DFT (PBEsol) gives the neutral C vacancy in Nb2WCN2 (P-6m2, No. 187) (simulation box of 24 atoms) a density of states within about 0.4 eV of the Fermi level of 0.388 states/eV per atom.
hybrid DFT (HSE06) gives Ti substituting for Y (17-fold site) in YSi3 (I4/mmm, No. 139) (on 1 of 8 sublattice sites) a density of states within about 0.4 eV of the Fermi level of 0.334 states/eV per atom.
OFR2 gives In substituting for Ag in Mg13Ag2 (P-1, No. 2) (on 1 of 6 sublattice sites) a density of states within about 0.4 eV of the Fermi level of 0.360 states/eV per atom.
HSE12s gives Ti substituting for vanadium (8-fold site) in V5BGe3 (P6_3/mcm, No. 193) (on 1 of 20 sublattice sites) a density of states within about 0.4 eV of the Fermi level of 0.441 states/eV per atom.
DFT (r2SCAN) predicts that Hf substituting for La in orthorhombic LaFeO3 (Pnma, No. 62) (on 1 of 8 sublattice sites) has a density of states within about 0.4 eV of the Fermi level of 0.230 states/eV per atom, a spin polarisation near the Fermi level of -88.89 %, a net spin moment of the cell of 39 μB and a largest spin moment on one atom of 4.015 μB.
BEEF-vdW gives IrPd5 (P-6m2, No. 187) a density of states within about 0.4 eV of the Fermi level of 1.762 states/eV per atom.
DFT (r2SCAN) gives a neutral Hf vacancy (site 1 of 2) in Hf4AuZnC2 (P-6m2) (32-atom cell) a density of states within about 0.4 eV of the Fermi level of 0.550 states/eV per atom.
DFT (PBEsol) predicts that a neutral Al-on-In antisite in Zr6InAl (Pm-3) (32-atom cell) has a density of states within about 0.4 eV of the Fermi level of 1.118 states/eV per atom.
BEEF-vdW gives a neutral Ni vacancy in Hf2NiSi2 (P4/mbm) (30-atom cell) a density of states within about 0.4 eV of the Fermi level of 0.405 states/eV per atom.
HISS gives Ir6Cu6Al11Ga (P1) (close pair) a density of states within about 0.4 eV of the Fermi level of 0.058 states/eV per atom.
hybrid DFT (HSE06) gives Sc3CoAu2 (P4/mmm, No. 123) a density of states within about 0.4 eV of the Fermi level of 0.464 states/eV per atom, a spin polarisation near the Fermi level of 8.12 % and a largest spin moment on one atom of 1.645 μB.
DFT (PBEsol) predicts that the neutral N interstitial in NbRhCo4 (F-43m, No. 216) (simulation box of 24 atoms) has a density of states within about 0.4 eV of the Fermi level of 1.309 states/eV per atom, a spin polarisation near the Fermi level of -43.54 %, a net spin moment of the cell of 19.24 μB and a largest spin moment on one atom of 1.375 μB.
SCAN predicts that LaYFe2CSi2 (Cm) has a density of states within about 0.4 eV of the Fermi level of 0.457 states/eV per atom.
SCAN+rVV10 gives the neutral Ga vacancy in Y2ScGaN (P4/mmm, No. 123) (simulation box of 30 atoms) a density of states within about 0.4 eV of the Fermi level of 0.650 states/eV per atom.
DFT (r2SCAN) gives Zr2PtPdGa2 (P-6m2) a density of states within about 0.4 eV of the Fermi level of 0.602 states/eV per atom.
DFT (r2SCAN) gives Au2SnSb2 (R-3m, No. 166) a density of states within about 0.4 eV of the Fermi level of 0.466 states/eV per atom.